Calculated properties

| crystal | space group | case | functional | result | observed |
|---|---|---|---|---|---|
| Al₂Si₅C₅N₂ | R3m, No. 160 | - | DFT-r2SCAN | B0 221 GPa | - |
| As2Te2Se | P21/c | temperature: 600, bands: hse06, carriers: electrons, doping: 19 | AMSET without the carriers' screening of phonons (r2SCAN's bands fitted to HSE06's, with spin-orbit coupling) | μe (AMSET, 600 K) 35 cm² V⁻¹ s⁻¹; electron drift mobility along the second-best axis at T = 600 K from AMSET 30 cm² V⁻¹ s⁻¹; POP share of the total electron scattering rate at 600 K (pure crystal) 85 %; electron POP scattering rate at 600 K (undoped crystal) 61.3 per ps; electron mobility at n = 10¹⁹ cm⁻³ and 600 K (AMSET) 27 cm² V⁻¹ s⁻¹; electrical conductivity at an electron concentration of 10¹⁹ cm⁻³ and 600 K (AMSET) 43 S/cm | - |
| Pb4AsP3 | R-3 | - | perturbation theory (r2SCAN) | high-frequency dielectric constant used as input to AMSET 11.0 | - |
| ScHf₃ | P6₃/mmc, No. 194 | - | DFT-r2SCAN | net transport spin polarization along the majority-spin direction 0.00 %; smallest principal value of the plasma frequency tensor 3.08 eV; maximum directional plasma frequency ωp,max 3.31 eV; product of bulk resistivity and electron mean free path 19.3 10⁻¹⁶ Ω m²; best-axis ρλ product 16.5 10⁻¹⁶ Ω m²; resistivity scaling figure of merit ρ0 × λ (worst axis) 21.1 10⁻¹⁶ Ω m² | - |
| BeAlTiO₄ | Pnma, No. 62 | - | r2SCAN+U | ΔEf -3.22 eV atom⁻¹ | - |
| SrCu9Au4 | I4/mcm | - | DFT-PBEsol | phonon contribution to the resistivity at room temperature along the best-conducting axis 7.34 micro-ohm cm; electrical resistivity anisotropy ratio (max/min) 1.47; resistivity due to phonon scattering at 77 K, calculated with Ziman's formula 1.51 micro-ohm cm; phonon-limited TCR at room temperature 0.353 % per K; electron momentum relaxation time at room temperature (Drude model) 25.8 fs; plasma frequency (PBEsol) 4.80 eV | - |
| Sc₃InO₆ | R3̄, No. 148 | - | DFT-r2SCAN | mass per unit volume 4.68 g/cm3; E_hull (compound itself excluded from the hull) 57 meV/atom; cohesive energy per atom 6.45 eV atom⁻¹ | - |
| Fe₂O₃ | Cmc2₁, No. 36 | - | r2SCAN+U | largest atom-resolved magnetic moment 3.63 Bohr magnetons; μ0M 0.00 T; min(E_non-FM) − EFM -334 meV per magnetic atom | Fe2O3 (α, corundum, R-3c): ordered moment 5 μB (for Fe); Fe2O3 (γ, spinel, Fd-3m): saturation magnetisation 0.5 T |